solid Fe(C5H4Me)2, crystal of discrete molecules packed in P21/c, 4 f.u. in the primitive cell by rev-vdW-DF2 (remark: this method missed its lab check on differences between like compounds) => zero-point contribution to ΔH_sub -3.2 kJ/mol